Within r²SCAN+U, W4EuSrO12 (space group Pmm2) is found to have a first-neighbor distance r(W–O) of 1.90 Å, a first-neighbor distance r(Eu–O) of 2.74 Å and a first-neighbor distance r(Sr–O) of 2.74 Å.